Simulation summary

TlAgZrTeSeS [P2₁/m, monoclinic] by r²SCAN+rVV10 => heat of formation -1.0 eV atom⁻¹
Sc₂Cr₄Ge₃C₃ [C2/c, monoclinic] by DFT-r2SCAN => largest magnetic moment from the spin density integrated over an atomic sphere 1.71 Bohr magnetons, altermagnetic stabilisation energy, min E_other − min EAM -97 meV per magnetic atom
silver hexafluorotantalate [P-31c, trigonal] by DFT-r2SCAN => heat of formation -3.0 eV atom⁻¹
Mg5AuGa2 [Pbam] by DFT-r2SCAN => mean atomic volume 19 A^3/atom